Simulation summary

We ran r2SCAN+rVV10 on the etch step (*N)2(*NH)GaBr → the surface without it + GaBr(g) (GaBr leaving; once the site has reacted with 1 HBr) on unpassivated GaN(10-10) surface (0.99 nm² cell) (remark: it's only for a move to another site; the saddle covers only part of the step; the saddle may be that of another motion) and found that its Ga-N distance at the transition state (a bond that the reaction breaks, shortest of 3) is 2.39 Å and its Ga-N distance at the transition state (a bond that the reaction breaks, longest of 3) is 5.41 Å.